Crystal, Space group, Case, Functional, Remark, Result
SnMgO3(001), C2/m, 6.0 Å film, DFT (PBE), -, electron affinity 5.0 eV
Ni2Pd2PtCoFe6, Cm, -, EAM (force field), -, shear modulus (Hill average) 46.84 GPa; Young's modulus (Hill average) 127.2 GPa; highest zone-centre vibration of the computed cell 269.0 cm⁻¹; energy of mixing from Fe3PtPdNi and Fe3CoPdNi in the Amm2 structure 3.336 meV/atom; Poisson's ratio (Hill average) 0.358; longitudinal speed of sound in a polycrystal 4.513 km/s
L12 FeNi3(111), Pm-3m, 8.2 Å film, DFT (PBEsol), -, net moment 1.2 μB/atom
LuIn3Al4O12, R3, -, r2SCAN meta-GGA, -, mean electron mass 0.34 m_e
Al2Sc4YN7, Cm, "neutral Sc vacancy (site 4 of 4), 42-atom cell", DFT (PBEsol), doubtful, net spin moment of the cell 0.995 μB
ordered Sn0.75Si0.25S2, C2/m, "freestanding sheet, 2 layers", MACE-MPA-0+D3(BJ) (machine-learned potential), -, cleavage energy 0.3 J/m2
Zn5MgO6, R3, "Cu-on-Zn substitution (site 3 of 3), 1 in 10", revPBE, -, calculated widest gap near the Fermi level 0.685 eV; calculated gap between filled and empty levels 0.000 eV
Mg2Hg2S3Se, R3m, "(11-20) surface, 4.2 Å film", PBE+D3(BJ), -, electron affinity 3.7 eV
W2SeS3, Cm, -, r²SCAN+rVV10, doubtful: it includes the strain energy of another functional's geometry, energy of mixing from WS2 and WSe2 in the R3m structure 2.330 meV/atom
FeB-type TiSi, Pnma, "(100) surface, 9.8 Å film", DFT-LDA, -, density of states within about 0.2 eV of the Fermi level 0.586 states/eV per atom
arsenopyrite (FeAsS), -, -, DFT (PBEsol), -, energy of formation -0.6 eV/atom
AlCu, R-3m, "(11-20) surface, 5.5 Å film", DFT (PBEsol), -, surface energy 1.4 J/m2
TiMoGe2Si2, C2, "(100) surface, 6.3 Å film", PET-OMAD-S (machine-learned potential), -, surface energy 1.8 J/m2
HfTi3O8, Cmmm, "neutral Hf-on-Ti antisite (site 1 of 2), 24-atom cell", r²SCANh, -, calculated widest gap near the Fermi level 3.459 eV; calculated gap between filled and empty levels 3.459 eV
hexagonal FeSe(11-20), -, 7.7 Å film, DFT-LDA, doubtful: it includes the strain energy of another functional's geometry, surface energy 1.5 J/m2
AlMg(11-20), R-3m, 9.2 Å film, r2SCAN meta-GGA, -, work function 3.6 eV